{"formula": "bare MgO(100)", "case": "Cl atom (bonded to Mg of the surface) of the adsorbed product of the step TiCl4 → TiCl3* + Cl*, coverage 0.71 per nm²", "xc": "r2SCAN+rVV10", "remark": "the product may have lower forms", "d(Cl–Mg_surf) [Å]": 2.30, "z coordinate relative to the highest non-hydrogen atom of the slab without adsorbate [Å]": 2.7}